Compound & Symmetry & System & Method & Remark & Result & experiment \\
\hline
Fe2Ni & P-3m1 & (10-11) surface, 9.9 Å film & PBE & - & calculated bandgap 0.00 eV & - \\
tetragonal TaTiZrScO8 & #82 & - & SevenNet-l3i5+D3(BJ) (machine-learned potential) & doubtful: the cell and its end members may not have kept one structure & enthalpy of mixing ΔH_mix from the I-4 end members ScTi2TaO8 and ScZr2TaO8 17.48 meV/atom & - \\
tetragonal AlIn2As3 & #119 & (100) surface, 10.5 Å film & PBEsol & - & surface energy 0.63 J/m² & - \\
monoclinic ordered WSe0.5Te1.5 & #12 & - & GLLB-SC & - & calculated direct gap Eg,dir 1.359 eV & - \\
rock-salt CsCl & - & (001) surface, 10.3 Å film & vdW-DF-C09 & - & IP 5.53 eV & CsCl (Pm-3m): ionisation energy 7.71 eV (photoelectric threshold) \\
GaAl2 & C2/c & neutral Al vacancy (site 2 of 2), 36-atom cell, Ga-rich & LDA & doubtful: it includes the strain energy of another functional's geometry & formation enthalpy 0.41 eV & - \\
orthorhombic ordered Mg0.6Zn0.4O & #71 & (001) surface, 15.1 Å film & PBE+D2 & - & calculated direct gap Eg,dir 1.304 eV & - \\
Na4BiSb3Se8 & R-3m & - & PBE & - & enthalpy of mixing ΔH_mix from the Fd-3m end members NaBiSe2 and NaSbSe2 0.874 meV/atom; hole conductivity effective mass (directional harmonic mean) 0.926 m_e & - \\
orthorhombic ordered Ta0.5Nb0.5N & #36 & (110) surface, 12.3 Å film & r2SCAN+SOC & doubtful: it includes the strain energy of another functional's geometry & surface energy 3.11 J/m² & - \\
orthorhombic Ca2Ge & - & (010) surface, 4.8 Å film & PBEsol & - & surface energy 0.66 J/m² & - \\
MoW2Te4Se2 & - & free-standing 2D crystal & PBEsol & - & IP 4.88 eV & - \\
NbW2S6 & Cm & sheet, 2 layers & rev-vdW-DF2 & - & density of states within about 0.2 eV of the Fermi energy 0.365 states/eV per atom & - \\